Simulation summary

crystal & symmetry & case & functional & remark & result & expt. \\
\hline
Bi₂SbAsS₆Se₂ & No. 1 & - & DFT (PBEsol) & - & formation energy -0.07 eV/atom & - \\
PbHfS3 & R3c & -2.4% biaxial strain in the (0001) plane & DFT (PBEsol) & - & mean electron effective mass 0.35 m_e & - \\
plutonium cobalt carbide PuCoC₂ & No. 38 & - & CHGNet 0.3.0 (machine-learned potential) & - & volume 12.2 Å³/atom & - \\
lithium copper fluoride Li₃CuF₆ & No. 146 & on the lattice of Li3AgF6 & r2SCAN meta-GGA & doubtful: the cells may be in different spin or electronic states, so their differences needn't come from the stated change & net magnetic moment 0.20 μB/atom & - \\
intermetallic Mg₃Au₄Ga & No. 123 & - & MACE-MPA-0 (machine-learned potential) & - & bulk modulus 76 GPa & - \\
monoclinic benzene (C₆H₆) & - & at 3 GPa & r2SCAN+rVV10 & - & mean electron effective mass 1.10 m_e & - \\
C₃ClN & No. 11 & at 3 GPa & HSE06+D3 & - & calculated band gap 4.55 eV & - \\
copper bismuth oxide CuBiO₂ & No. 194 & - & DFT (PBEsol) & - & bulk modulus 107 GPa & - \\
B2 CoFe & - & +3% biaxial strain in the (110) plane & DFT (PBEsol) & - & density 8.378 g/cm³; mean distance to the nearest neighbour 2.413 Å; shortest distance from Co to its first shell of neighbours 2.413 Å; longest distance from Co to its first shell of neighbours 2.497 Å; strain normal to the (110) plane -2.215 % & unstrained CoFe (wairauite, Pm-3m): density 8.23 g/cm³ (calculated from X-ray cell) \\
intermetallic Ca₅Pt₄ & No. 12 & - & DFT (PBEsol) & doubtful & density of states within about 0.2 eV of the Fermi level 0.286 states/eV per atom & - \\
InAs & P63/mmc & - & BLYP & - & bulk modulus 45 GPa & InAs (zincblende, F-43m): bulk modulus 60 GPa \\
intermetallic WNb₂Mo₄ & No. 160 & - & r2SCAN meta-GGA & - & volume 16.8 Å³/atom & - \\
B₄BiAsSb₂ & No. 38 & +1.6% biaxial strain in the (001) plane, other dimensions held & DFT-LDA & - & median energy of the optical transitions 4.331 eV & - \\
C₆H₄Br₂O₂Se & No. 7 & at 0.5 GPa & rVV10 & without LO-TO splitting & highest zone-center phonon frequency 3059 cm-1 & - \\
ytterbium palladium gold antimonide Yb₂PdAuSb₂ & No. 115 & - & DFT (PBEsol) & without LO-TO splitting & highest zone-center phonon frequency 150 cm-1 & - \\
Pb₃GeSe₄ & No. 6 & P1 order & rVV10 & - & volume 30.8 Å³/atom & - \\